{"formula": "Au2 Bi1 Sn1", "sg": "R-3m, no. 166", "xc": "r2SCAN", "reflectance at 450 nm [%]": 84, "reflectance at 550 nm [%]": 82, "reflectance at 633 nm [%]": 80, "reflectance at 650 nm [%]": 80}
{"formula": "Be1 Ta2", "sg": "I4/mcm, no. 140", "xc": "r2SCAN", "reflectance at 450 nm [%]": 50, "reflectance at 550 nm [%]": 51, "reflectance at 633 nm [%]": 58, "reflectance at 650 nm [%]": 59}
{"formula": "La2 O1 Sc1 Y1", "sg": "P4/mmm, no. 123", "xc": "r2SCAN+rVV10", "reflectance at 450 nm [%]": 57, "reflectance at 550 nm [%]": 58, "reflectance at 633 nm [%]": 60, "reflectance at 650 nm [%]": 60}
{"formula": "La3 N1 Zn1", "sg": "Pm-3m, no. 221", "xc": "r2SCAN+rVV10", "reflectance at 450 nm [%]": 53, "reflectance at 550 nm [%]": 58, "reflectance at 633 nm [%]": 62, "reflectance at 650 nm [%]": 62}
{"formula": "Al2 Ni1 Si1", "sg": "P-3m1, no. 164", "xc": "r2SCAN", "reflectance at 450 nm [%]": 51, "reflectance at 550 nm [%]": 52, "reflectance at 633 nm [%]": 56, "reflectance at 650 nm [%]": 58}
{"formula": "ScCu6Au6", "sg": "Immm", "xc": "r2SCAN", "reflectance at 450 nm [%]": 59, "reflectance at 550 nm [%]": 57, "reflectance at 633 nm [%]": 64, "reflectance at 650 nm [%]": 65}
{"formula": "F6 Fr3 Zn1", "sg": "Fm-3m, no. 225", "xc": "r2SCAN", "reflectance at 450 nm [%]": 4, "reflectance at 550 nm [%]": 5, "reflectance at 633 nm [%]": 2, "reflectance at 650 nm [%]": 2}
{"formula": "Y3Ni6Zn5", "sg": "Immm", "xc": "r2SCAN", "reflectance at 450 nm [%]": 55, "reflectance at 550 nm [%]": 60, "reflectance at 633 nm [%]": 59, "reflectance at 650 nm [%]": 60}